amorphous oxide with a metal composition of In:Ga:Zn = 3:1:1, O atom (neighbours Ga at 1.83 Å (which has 4 O), Zn at 1.93 Å (4 O), In at 2.16 Å (5 O)), no defects, quench #6, broadening = 1 eV, energy calibrated to expt. ZnO peak
functional: r²SCAN with half a core hole
remark: such values missed their lab check; a learned potential made the glass
X-ray absorption onset E_onset at the O K edge (0.25 Mb criterion): 531.65 eV
O K-edge absorption centroid position in the 528–548 eV window: 538.98 eV
energy of the 1st of 2 peaks in the oxygen K-edge X-ray absorption spectrum: 534.8 eV
photon energy of O K-edge absorption peak 2 of 2: 538.4 eV